Ru1 Si1 (Pm-3m, #221), Br_i migration, Br replacing Si by kick-out, maximum-energy transition state for long-range migration in all three dimensions, coordination of Br: 3 Si + 6 Ru, host Si shifted off lattice sites by r2SCAN => lowest of the three local vibrational mode energies of Br (host atoms fixed) 22 meV, second-lowest of the three local vibrational mode energies of Br (host atoms fixed) 24 meV, energy of the highest of the three local vibrational modes of Br in a frozen host lattice 30 meV
gaseous Mo(cod)(CO)4, name: tetracarbonyl(1,5-cyclooctadiene)molybdenum by G0W0@ωB97X-D3(BJ)//ωB97X-D3(BJ) (remark: not checked against measurements) => binding energy of occupied level 7 counted down from the HOMO, degenerate levels counted once 13.2 eV, binding energy of occupied level 8 counted down from the HOMO, degenerate levels counted once 13.3 eV, binding energy of occupied level 9 counted down from the HOMO, degenerate levels counted once 13.9 eV, binding energy of occupied level 10 counted down from the HOMO, degenerate levels counted once 14.5 eV, binding energy of occupied level 11 counted down from the HOMO, degenerate levels counted once 14.7 eV, binding energy of occupied level 12 counted down from the HOMO, degenerate levels counted once 14.8 eV
In-Ga-Zn oxide (amorphous, 1:2:1 metal atomic ratio), In atom (bonded to 6 O at 2.12 to 2.61 Å), defect-free, melt-quenched sample 7 by r²SCAN with semicore states (remark: such values missed their lab check, which had only other elements; a learned potential made the glass) => ¹¹⁵In NQCC (C_Q) 353 MHz
a shorted capacitor of polar (Pca21) Hf0.5Zr0.5O2 (001) between Si-ended CoSi2(001) electrodes, 8 cation planes thick, ordered alloy, fluorite-type CoSi2 strained to fit the film, abrupt single-domain model, polarization counted from cubic fluorite, with 1/2 O removed and 1/2 F added for each outermost cation at its top interface, polarized toward the top interface by PBEsol on r²SCAN+rVV10 geometries (remark: not checked against measurements; the electrode is strained by up to 5.1%) => out-of-plane E-field in the film (negative if depolarizing) 1.3 MV/cm
amorphous ternary oxide containing indium and zinc in a mole ratio of 2 to 1, O atom (bonded to 3 In and 1 Zn; 3.66 Å from the defect) at an O vacancy holding one H (charge +1; as H on metal; the missing O was bonded to 3 In and 1 Zn; nearest metals In at 2.0 Å, Zn at 2.2 Å, In at 2.2 Å, In at 2.7 Å and Zn at 3.3 Å) by r2SCAN (remark: such values missed their lab check; a learned potential made the glass) => ¹⁷O quadrupole coupling C_Q (eQV_zz/h) -1.88 MHz, η (EFG) 0.42
polar orthorhombic (Pca21) ZrO2 with Al on 6.25% of the cation sites and Ta on 6.25% of the cation sites, clamped to the polar phase's (001) plane at 0% biaxial strain, in its own lowest orientation, one quasi-random Zr28Al2Ta2O64 cell by r²SCAN+rVV10 (remark: not checked against measurements) => smallest of the three pseudocubic lattice parameters 5.019 angstrom, second-longest pseudocubic lattice parameter 5.057 angstrom, largest of the three pseudocubic cell lengths 5.273 angstrom
the aqueous cleavage of the Si-H bond of Si(SiH3)F2-H (a cluster model of silicon) by F⁻ with NH4⁺, 3 further explicit waters, etchant at 1 mol/L, its parts already together, associative path by DLPNO-CCSD(T)/CBS//B3LYP-D4 plus ωB97M-V/SMD solvation (remark: this method missed its lab check; the change with temperature is unreliable) => base-10 logarithm of the per-bond Eyring rate in s⁻¹ at 80 °C and a pre-associated etchant concentration of 1 mol L⁻¹ -2.2
zinc-blende InP (F-43m), N on P's site next to a vacancy of P, charge -1 by r2SCAN => net atomic charge from Bader analysis for one In atom 1.0 Å from the center of the defect 0.68 e, net atomic charge from Bader analysis for one In atom 2.7 Å from the center of the defect 0.60 e, net atomic charge from Bader analysis for one In atom 3.0 Å from the center of the defect 0.96 e, net atomic charge from Bader analysis for one In atom 3.1 Å from the center of the defect 0.95 e, net atomic charge from Bader analysis for one In atom 3.2 Å from the center of the defect 0.59 e, mean Bader charge on 2 P atoms at 3.3 Å from the defect centre -0.83 e